First-principles data

At the r2SCAN meta-GGA level, Si substituting for As (next to 1 Ca, 3 Y and 2 Zr) in CaY2ZrAs4 (space group P2/m) (1 in 16) shows a cell length a of 7.003 Å, a cell parameter along the b axis of 4.055 Å, a lattice constant c of 7.080 Å, a ⟨dNN⟩ (dopant site, 6-fold coordination) of 2.864 Å and a change in average atomic volume of 0.096 %.

At the DFT (PBEsol) level, a neutral platinum antisite on the nickel site (Pt_Ni) (site 2 of 2) in Ge1 Ni6 Pt1 (space group No. 187) (24-atom supercell) (remark: doubtful) shows a net μ_spin per cell of 4.811 μB.

According to DFT-LDA, the (0001) surface plane of Ir1 Ni2 Sc4 (space group No. 166) (slab thickness = 21.5 Å) has a DOS within ~0.2 eV of EF of 0.567 states/eV per atom.

At the HSEsol level, the (111) surface plane of Ca6 Mg2 N1 (space group No. 225) (slab thickness = 5.9 Å) shows an electron work function of 3.31 eV.